According to DFT-r2SCAN, MgFe3Ni4Sb4 in P-43m has a ΔEf of -0.2 eV per atom.
According to DFT-r2SCAN, MnV11N6H2 in Pm has a maximum magnetic moment on an individual atom of 2.85 μ_B, a saturation magnetization of 0.20 T, a magnitude of the spin polarisation of the Fermi-level density of states of 4 % and a ferromagnetic stabilization energy relative to the lowest competing magnetic order of 4 meV per magnetic atom.
According to r2SCAN+rVV10, MgSi2Se5 in I-4m2 has an atomic volume of 24 Å3/atom.
According to DD-r2SCANH, TiP2S6 in Fdd2 has a DD-r²SCANH Eg(min. direct) − Eg(fundamental) of 0.03 eV.
According to DFT-r2SCAN, Ta2CoB2 in Immm has a ΔEf of -0.7 eV per atom.
According to DFT-r2SCAN, ZrTi2C in I4/mmm has an atomic volume of 16 Å3/atom.
At the DFT-r2SCAN level, NiInC in P3m1 shows an atomic volume of 15 Å3/atom.
At the r2SCAN+rVV10 level, CrZn3P4 in P1 (remark: the magnetic order is undecided) shows a net spin moment of 0.1 μ_B/atom.